Computed values

[HSE06 on r²SCAN geometries] low-density amorphous InGaZnO4 (4.75 g/cm³), In atom (bonded to 6 O; to 5 O without the defect; 3.86 Å from the defect) at an O vacancy (charge 0; the missing O was bonded to 1 In and 3 Zn; nearest metals Zn at 1.6 Å, In at 1.6 Å, Zn at 2.3 Å, Zn at 3.0 Å and Zn at 3.1 Å) (remark: such values missed their lab check, which had only other elements; a learned potential made the glass; includes a lasting rearrangement of the glass): nuclear quadrupole interaction constant C_Q(¹¹⁵In) = 303 MHz
[r2SCAN] indium gallium oxide (amorphous, 3 In per 1 Ga), In atom (bonded to 5 O; 3.46 Å from the defect) at interstitial H (charge +1; as a hydroxyl; nearest metals Ga at 2.5 Å, In at 2.7 Å, Ga at 2.9 Å, Ga at 3.2 Å and In at 3.2 Å) (remark: such values missed their lab check, which had only other elements; a learned potential made the glass): nuclear quadrupole interaction constant C_Q(¹¹⁵In) = 302 MHz, quadrupolar asymmetry = 0.69
[r2SCAN] amorphous In-Zn oxide (In:Zn = 1:1), In atom (bonded to 5 O; 3.34 Å from the defect) at interstitial H (charge -1; as a hydroxyl; nearest metals In at 2.3 Å, In at 2.7 Å, Zn at 2.8 Å, In at 2.8 Å and Zn at 3.0 Å) (remark: such values missed their lab check, which had only other elements; a learned potential made the glass; it may ionize in a larger cell; metals trap two of the electrons, and in HSE06 such forms are almost never as stable as charge +1; includes a lasting rearrangement of the glass): nuclear quadrupole interaction constant C_Q(¹¹⁵In) = 223 MHz, quadrupolar asymmetry = 0.55
[HSE06 on r²SCAN geometries] indium gallium oxide (amorphous, 2 In per 1 Ga), In atom (bonded to 4 O; 2.48 Å from the defect) at an O vacancy holding two H (charge +2; as one H on metal and a hydroxyl; the missing O was bonded to 3 In and 1 Ga; nearest metals In at 2.1 Å, Ga at 2.1 Å, In at 2.4 Å, In at 2.6 Å and In at 3.3 Å) (remark: such values missed their lab check, which had only other elements; a learned potential made the glass): nuclear quadrupole interaction constant C_Q(¹¹⁵In) = -223 MHz
[LAK on r²SCAN geometries] amorphous In-Ga-Zn oxide (In:Ga:Zn = 3:1:1), In atom (with a share of the trapped electrons; neighbours O at 2.06, 2.24 and 2.25 Å; nearest metal In at 2.89 Å; 4.09 Å from the defect) at interstitial H (charge -1; as a hydroxyl; nearest metals Zn at 2.3 Å, Zn at 2.5 Å, In at 2.5 Å, In at 2.8 Å and Ga at 3.0 Å) (remark: such values missed their lab check, which had only other elements; a learned potential made the glass; metals trap two of the electrons, and in HSE06 such forms are almost never as stable as charge +1; includes a lasting rearrangement of the glass): nuclear quadrupole interaction constant C_Q(¹¹⁵In) = -463 MHz, quadrupolar asymmetry = 0.44
[r2SCAN] amorphous In2O3 (a-In2O3), In atom (bonded to 6 O; 3.74 Å from the defect) at an O vacancy holding two H (charge +2; as one H on metal and a hydroxyl; the missing O was bonded to 4 In; nearest metals In at 1.9 Å, In at 2.2 Å, In at 2.3 Å, In at 2.5 Å and In at 3.7 Å) (remark: such values missed their lab check, which had only other elements; a learned potential made the glass): nuclear quadrupole interaction constant C_Q(¹¹⁵In) = -134 MHz, quadrupolar asymmetry = 0.26
[r²SCAN with semicore states] non-crystalline In–Ga–Zn oxide with [In]:[Ga]:[Zn] = 2:1:1, In atom (bonded to 5 O at 2.05 to 2.21 Å), quenched sample no. 3, free of defects (remark: such values missed their lab check, which had only other elements; a learned potential made the glass): nuclear quadrupole interaction constant C_Q(¹¹⁵In) = 321 MHz
[HSE06 on r²SCAN geometries] amorphous In-Ga-Zn oxide (In:Ga:Zn = 1:2:1), In atom (bonded to 5 O at 2.04 to 2.28 Å), defect-free, quenched sample 3 (remark: such values missed their lab check, which had only other elements; a learned potential made the glass): nuclear quadrupole interaction constant C_Q(¹¹⁵In) = 267 MHz
[r2SCAN] indium zinc oxide (amorphous, 2 In per 1 Zn), In atom (bonded to 5 O; 3.65 Å from the defect) at interstitial H (charge +1; as a hydroxyl; nearest metals Zn at 2.7 Å, In at 2.7 Å, In at 2.9 Å, Zn at 3.0 Å and In at 3.2 Å) (remark: such values missed their lab check, which had only other elements; a learned potential made the glass): nuclear quadrupole interaction constant C_Q(¹¹⁵In) = 207 MHz, quadrupolar asymmetry = 0.57
[LAK on r²SCAN geometries] amorphous In-Ga-Zn oxide (In:Ga:Zn = 10:1:1), In atom (bonded to 6 O; 3.46 Å from the defect) at interstitial H (charge -1; as H on metal; nearest metals In at 1.7 Å, In at 2.2 Å, Zn at 2.3 Å, Zn at 3.4 Å and In at 3.5 Å) (remark: such values missed their lab check, which had only other elements; a learned potential made the glass; usually not the lowest form at this charge; includes a lasting rearrangement of the glass): nuclear quadrupole interaction constant C_Q(¹¹⁵In) = 185 MHz
[r2SCAN] non-crystalline In–Ga–Zn oxide with [In]:[Ga]:[Zn] = 5:1:3, In atom (bonded to 5 O; 3.14 Å from the defect) at interstitial H (charge -1; as a hydroxyl; nearest metals Zn at 2.6 Å, In at 2.8 Å, In at 2.9 Å, In at 3.1 Å and In at 3.1 Å) (remark: such values missed their lab check, which had only other elements; a learned potential made the glass; metals trap two of the electrons, and in HSE06 such forms are almost never as stable as charge +1; includes a lasting rearrangement of the glass): nuclear quadrupole interaction constant C_Q(¹¹⁵In) = -186 MHz, quadrupolar asymmetry = 0.45
[LAK on r²SCAN geometries] non-crystalline In–Ga–Zn oxide with [In]:[Ga]:[Zn] = 4:2:3, In atom (neighbours O at 2.18, 2.18, 2.19, 2.19 and 2.20 Å; H at 1.89 Å; nearest metal Ga at 2.97 Å; 1.89 Å from the defect) at an O vacancy holding two H (charge 0; as two H on metals; the missing O was bonded to 3 In; nearest metals In at 1.9 Å, In at 2.2 Å, In at 2.3 Å, Zn at 2.9 Å and Zn at 3.2 Å) (remark: such values missed their lab check, which had only other elements; a learned potential made the glass; the sign means little, as η is near 1): nuclear quadrupole interaction constant C_Q(¹¹⁵In) = 74 MHz, quadrupolar asymmetry = 0.90
[LAK on r²SCAN geometries] non-crystalline In–Ga–Zn oxide with [In]:[Ga]:[Zn] = 2:2:1, In atom (bonded to 5 O and 1 H; to 5 O without the defect; 1.86 Å from the defect) at interstitial H (charge -1; as H on metal; nearest metals Ga at 1.8 Å, In at 1.9 Å, Ga at 2.8 Å, In at 3.1 Å and In at 3.3 Å) (remark: such values missed their lab check, which had only other elements; a learned potential made the glass; usually not the lowest form at this charge): nuclear quadrupole interaction constant C_Q(¹¹⁵In) = -232 MHz
[r2SCAN] amorphous In-Ga-Zn oxide (In:Ga:Zn = 3:1:2), In atom (bonded to 5 O at 2.07 to 2.54 Å), defect-free, quenched sample 2 (remark: such values missed their lab check, which had only other elements; a learned potential made the glass): nuclear quadrupole interaction constant C_Q(¹¹⁵In) = 199 MHz, quadrupolar asymmetry = 0.80
[r2SCAN] indium gallium oxide (amorphous, 1 In per 2 Ga), In atom (with a share of the trapped electrons; neighbours O at 2.13, 2.15 and 2.36 Å; nearest metal Ga at 2.79 Å; 1.96 Å from the defect) at an O vacancy holding one H (charge -1; as H on metal; the missing O was bonded to 2 In and 1 Ga; nearest metals Ga at 1.5 Å, In at 2.0 Å, In at 2.4 Å, Ga at 3.0 Å and Ga at 3.4 Å) (remark: such values missed their lab check, which had only other elements; a learned potential made the glass; metals trap two of the electrons, and in HSE06 such forms are almost never as stable as charge +1; the sign means little, as η is near 1): nuclear quadrupole interaction constant C_Q(¹¹⁵In) = -392 MHz, quadrupolar asymmetry = 1
[r²SCAN with semicore states] non-crystalline In–Ga–Zn oxide with [In]:[Ga]:[Zn] = 1:1:4, In atom (bonded to 6 O at 2.15 to 2.32 Å), quenched sample no. 1, free of defects (remark: such values missed their lab check, which had only other elements; a learned potential made the glass): nuclear quadrupole interaction constant C_Q(¹¹⁵In) = 166 MHz
[r2SCAN] indium gallium oxide (amorphous, 1 In per 1 Ga), In atom (bonded to 6 O at 2.02 to 2.44 Å), quenched sample no. 2, free of defects (remark: such values missed their lab check, which had only other elements; a learned potential made the glass): nuclear quadrupole interaction constant C_Q(¹¹⁵In) = -237 MHz, quadrupolar asymmetry = 0.46